[PBE+D3(BJ)] ordered AlP₀.₅As₀.₅ [No. 115], biaxially strained by +1% in the (001) plane: electron effective mass m* = 0.29 m_0
[WC] rock-salt PbSe [Fm-3m], +1.5% uniaxial strain along [001]: electron effective mass m* = 0.12 m_0 [observed: unstrained PbSe (Fm-3m): electron mass = 0.3 m_e (average weighted mass)]
[DFT-PBEsol] BaAlGeH [No. 156], biaxially strained by -1% in the (0001) plane: electron effective mass m* = 0.26 m_0
[DFT-r2SCAN] GaAl₂PSb₂ [No. 8]: electron effective mass m* = 0.25 m_0
[DFT (LDA)] zinc-blende hafnium monocarbide (remark: doubtful: the gap is so narrow that the bands may be inverted): electron effective mass m* = 0.62 m_0
[DFT-r2SCAN] rubidium silver bismuth chloride [No. 225]: electron effective mass m* = 0.38 m_0
[WC] zinc-blende CdS [F-43m], +2.4% biaxial strain in the (001) plane, other dimensions held: electron effective mass m* = 0.10 m_0 [observed: unstrained CdS (wurtzite, zincblende): electron mass = 0.21 m_e (300 K)]
[DFT-PBEsol] AlB2N3 [I-4m2], -1.6% biaxial strain in the (001) plane: electron effective mass m* = 0.43 m_0
[GLLB-SC] InAl₂BN₄ [No. 111], +2% uniaxial deformation along [001], cell otherwise fixed: electron effective mass m* = 0.27 m_0
[DFT-PBE] B3 aluminium phosphide, [001] axis strained uniaxially by -1% (remark: doubtful: the result may have an error that comes from the set-up or the analysis): electron effective mass m* = 0.34 m_0
[LAK] antifluorite disodium oxide: electron effective mass m* = 0.37 m_0
[DFT-PBEsol] lithium fluoride [No. 225], [001] axis strained uniaxially by +1% (remark: doubtful): electron effective mass m* = 0.88 m_0
[LAK] cubic barium fluoride [No. 225], under 7.5 GPa pressure: electron effective mass m* = 0.50 m_0
[DFT-PBEsol] CaMg₂As₂ [No. 164]: electron effective mass m* = 0.36 m_0
[DFT-PBE] zinc(II) oxide [No. 216], +2.4% uniaxial deformation along [110], cell otherwise fixed: electron effective mass m* = 0.11 m_0 [observed: unstrained ZnO (P63mc): electron mass = 0.27 m_e (mean value)]
[rev-vdW-DF2] zinc-blende ZnS [F-43m], -0.8% biaxial strain in the (001) plane: electron effective mass m* = 0.17 m_0 [observed: unstrained ZnS (zincblende, F-43m): electron mass = 0.3 m_e (298 K)]
[DFT-PBE] Cs2SiF6 [Fm-3m]: electron effective mass m* = 0.52 m_0
[PBE+SOC] cubic potassium antimonide [No. 225]: electron effective mass m* = 0.12 m_0
[DFT-PBEsol] B1 barium selenide, -1.5% uniaxial deformation along [110], cell otherwise fixed (remark: doubtful): electron effective mass m* = 0.39 m_0
[DFT (LDA)] NaCl-type silver(I) chloride, under 2 GPa pressure: electron effective mass m* = 0.25 m_0 [observed: AgCl (Fm-3m) at ambient pressure: electron mass = 0.43 m_e (polaron)]
[DFT-r2SCAN] ordered In₀.₂₅Al₀.₇₅Sb₀.₅As₀.₅ [No. 115]: electron effective mass m* = 0.12 m_0
[r²SCAN+D3(BJ)] GaAlO₃ [No. 160], biaxially strained by +1% in the (0001) plane: electron effective mass m* = 0.33 m_0
[GFN1-xTB (tight binding)] germanium carbide [No. 166], +3% uniaxial deformation along [11̄00], cell otherwise fixed: electron effective mass m* = 0.12 m_0
[DFT-PBE] MgHgS2 [P-4m2], +2% biaxial strain in the (001) plane, other dimensions held: electron effective mass m* = 0.14 m_0
[DFT-PBEsol] BeHgS2 [P-4m2]: electron effective mass m* = 0.16 m_0
[rSCAN] sphalerite zinc(II) selenide, [001] axis strained uniaxially by +1%: electron effective mass m* = 0.12 m_0 [observed: unstrained ZnSe (cubic, F-43m): electron mass = 0.16 m_e]
[DFT-r2SCAN] calcite calcium carbonate [No. 167], [0001] axis strained uniaxially by +1.5% (remark: doubtful): electron effective mass m* = 1.86 m_0
[PBE+D3] InGa2AlAs4 [P-4m2] (remark: doubtful: the gap is so narrow that the bands may be inverted): electron effective mass m* = 0.02 m_0
[DFT-PBEsol] KZnAs [No. 187]: electron effective mass m* = 0.05 m_0
[DFT-PBEsol] AgZnPS₄ [No. 82]: electron effective mass m* = 0.36 m_0
[WC] carbon [No. 227], biaxially strained by +0.8% in the (001) plane: electron effective mass m* = 0.39 m_0 [observed: unstrained C (diamond, Fd-3m): electron mass = 0.386 m_e (single crystal, conductivity, time-resolved cyclotron resonance)]
[DFT-PBEsol] CdCSe₃ [No. 167] (remark: doubtful: the gap is so narrow that the bands may be inverted): electron effective mass m* = 0.28 m_0